First-principles data

Q: What does r2SCAN+rVV10//rev-vdW-DF2 give for cyclo[C(CH<sub>2</sub>CH<sub>3</sub>)(SiCl<sub>3</sub>)CHCHCHCH](ads) → cyclo[C(CH<sub>2</sub>CH<sub>3</sub>)(SiCl<sub>2</sub>)CHCHCHCH](ads) + Cl(ads) on the Ni-terminated (100) surface of δ-Ni<sub>2</sub>Si, indexed with b < a < c (remark: not checked against measurements)?
A: The reaction energy for separately adsorbed reactants and products is -1.40 eV.